NH(ads) → H(ads) + N(ads) on Rh(111) at 13.9 nm⁻² F precoverage, A = 1.01 nm²
functional: r²SCAN+rVV10//rev-vdW-DF2
remark: the same calculation in rev-vdW-DF2 missed its lab check on clean surfaces' barriers; an adsorbed atom has sunk below the surface; the slab's lower magnetic state isn't used
reverse activation barrier from the separately adsorbed products: 0.74 eV

free-standing (010) slab of antipolar orthorhombic (Pbca) HfO₂ with 6 cation layers, ε∥ = -3% (biaxial), both faces clean, (hkl) in the 10.0 × 5.2 × 5.0 Å setting
functional: PBEsol on r²SCAN+rVV10 geometries
remark: not checked against measurements
surface energy (mean of both faces, relative to the equally strained crystal): 1.9 J/m2
energy relative to the bulk monoclinic (P21/c) phase without strain: 596.1 meV per cation
energy of the equally strained crystal that it was cut from relative to the bulk monoclinic (P21/c) phase without strain: 117.6 meV per cation
magnitude of the difference between its faces' vacuum levels: 0.00 eV